When the etch step (*O)3Si(OH) + HF(g) + NH3(g) → (*O)2SiF(OH) + *OH + NH3(g) (HF breaking the Si-O back bond, with NH3 as the proton's relay) on amorphous SiO2 with 1.4 × 10¹⁴ free OH groups/cm² (at the Si that starts bonded to O at 1.62, O at 1.63, O at 1.65 and O at 1.66 Å, whose 1.66 Å bond breaks, 1.45 nm² cell) is calculated with HSE06-D3(BJ)//r²SCAN+rVV10 (remark: one patch of a glass that a learned potential made; one site of one small amorphous model; the saddle covers only a later part of the step; the saddle may be that of another motion; the surface is metastable, as it has a lower form), the computed transition-state bandgap of the thin slab with surface states is 6.21 eV.